An In-on-P antisite (In_P) in zinc-blende InP (space group No. 216) (charge +4, atom: P with 5 In at 2.56 to 2.88 Å, 2.9 Å from the defect) was studied in r²SCAN, where its ground-state Bader charge of P equals -0.87 e and its Bader charge difference Δq of P (defective minus pristine crystal) equals -0.05 e.